According to r2SCAN+rVV10, the (114) surface of BeGeSb2 [I-42d] has a surface formation energy of 0.88 J m-2. According to DFT-r2SCAN, the (201) facet of V3Ge5As [C2] has a surface formation energy of 1.02 J m-2. According to r2SCAN+rVV10, the (101) facet of chalcopyrite InAlAs2 has a surface formation energy of 1.03 J m-2. According to r2SCAN+rVV10, the (101) surface of VO2F [P4/n] has a surface formation energy of 0.20 J m-2. At the DFT-r2SCAN level, the (100) facet of Li2PoO4 [P4_122] shows a surface formation energy of 0.47 J m-2. According to DFT-r2SCAN, the (001) facet of Li2PrAlO4 [I-42m] has a surface formation energy of 1.09 J m-2. At the DFT-r2SCAN level, the (310) facet of YFe4Pt2 [P4_2/mnm] shows a surface formation energy of 1.83 J m-2. At the r2SCAN+rVV10 level, the (001) facet of AgIn3As2Se2 [P-4m2] shows a surface formation energy of 0.31 J m-2. According to DFT-r2SCAN, the (100) facet of MoRe2Al [Fm-3m] has a surface formation energy of 3.05 J m-2. At the DFT-r2SCAN level, the (221) facet of BeSiAsP [Cc] shows a surface formation energy of 1.14 J m-2. At the DFT-r2SCAN level, the (110) surface of La4Bi2O9 [P1] shows a surface formation energy of 0.59 J m-2. According to DFT-r2SCAN, the (10-11) facet of SrSnAs2 [R-3m] has a surface formation energy of 0.39 J m-2. At the r2SCAN+rVV10 level, the (001) facet of Er3O3SeCl [P4/nmm] shows a surface formation energy of 0.27 J m-2. According to DFT-r2SCAN, the (20-23) facet of HfCo2 [P6_3/mmc] has a surface formation energy of 2.50 J m-2. According to DFT-r2SCAN, the (001) surface of Sc4SeS5 [C2/m] has a surface formation energy of 0.51 J m-2. At the DFT-PBEsol level, the (0001) facet of V5B12 [P6/mmm] shows a surface formation energy of 1.74 J m-2. At the DFT-r2SCAN level, the (110) facet of HfTa2ON4 [Cmcm] shows a surface formation energy of 1.34 J m-2. At the DFT-r2SCAN level, the (110) surface of Y3Cu2Al9 [Immm] shows a surface formation energy of 1.33 J m-2. At the DFT-r2SCAN level, the (103) facet of Sc3Sb2Se [Immm] shows a surface formation energy of 0.52 J m-2. At the r2SCAN+D4 level, the (023) facet of gallium telluride [Cmc2_1] (remark: perhaps lowered by a distortion) shows a surface formation energy of 0.32 J m-2. At the DFT-r2SCAN level, the (100) facet of LiCaAlN2 [P2/m] shows a surface formation energy of 1.27 J m-2. According to DFT-r2SCAN, the (111) surface of TaNiBe [P4/nmm] has a surface formation energy of 2.46 J m-2. At the DFT-r2SCAN level, the (211) facet of Ca2Ga2O5 [Ima2] shows a surface formation energy of 1.39 J m-2. At the r2SCAN+rVV10 level, the (0001) facet of lithium borocarbide [P6_3/mmc] (remark: may be polar) shows a surface formation energy of 2.25 J m-2. According to DFT-r2SCAN, the (001) facet of ZrCuSb2 [Pmmn] has a surface formation energy of 0.62 J m-2. According to DFT-r2SCAN, the (01-18) facet of Zr4V2W3Re3 [R-3m] has a surface formation energy of 3.04 J m-2. According to DFT-r2SCAN, the (10-10) facet of Hf5Sb4 [P6_3/mcm] has a surface formation energy of 0.84 J m-2. At the r2SCAN+rVV10 level, the (20-1) surface of K2NH2 [C2] (remark: perhaps lowered by a distortion) shows a surface formation energy of 0.14 J m-2. According to DFT-r2SCAN, the (010) surface of Pb7PtTi16O40 [Amm2] has a surface formation energy of 0.80 J m-2. According to DFT-r2SCAN, the (100) surface of KSc(CO3)2 [I-42d] (remark: perhaps lowered by a distortion) has a surface formation energy of 0.60 J m-2. At the DFT-PBEsol level, the (100) facet of CoNiSi2 [P2_1] (no spin) shows a surface formation energy of 1.52 J m-2. At the DFT-r2SCAN level, the (101) facet of Ba2SrSi4 [P4_2/mnm] shows a surface formation energy of 0.63 J m-2.